Crystal	Space group	System	Theory	Remark	Smallest-magnitude principal value of the ⁴⁷Ti hyperfine tensor [MHz]	Principal value of A(⁴⁷Ti) with the second-largest magnitude [MHz]	⁴⁷Ti hyperfine matrix eigenvalue with the largest absolute value [MHz]	Core spin-polarisation contribution to the ⁴⁷Ti Fermi contact term [MHz]
rutile TiO2	P42/mnm	Tc on Ti's site, charge -1, spin 1, about D2h symmetry, nucleus: Ti with 6 O at 1.86 to 2.05 Å, 2.84 Å from the atom with the most spin, mean of 2 alike	HSE06	hardly checked against measurements for such a metal; much of the isotropic part may be the PAW potential's error; the orbital term is left out, and may be large	-0.32	-1.11	-1.69	-1.24